Calculated properties

Q: What does r2SCAN+rVV10 give for the reaction O-W(NtBu)2(NMe2)* + NH2 → O-W(NtBu)2(NMeCH2)* + NH3 (hydrogen abstraction by a radical; following O-H* + W(NtBu)2(NMe2)2 → O-W(NtBu)2(NMe2)* + HNMe2; the grafted W is bonded to one O of the surface) on hydroxylated α-cristobalite SiO$_{2}$(101) (single silanols, 4.9 OH/nm²) (in-plane supercell area of 1.63 nm²)?
A: The N-H distance at the transition state (a bond that the reaction forms) is 1.47 Å, the C-H distance at the transition state (a bond that the reaction breaks) is 1.21 Å and the lower bound on the transition state's imaginary frequency is 591 cm-1.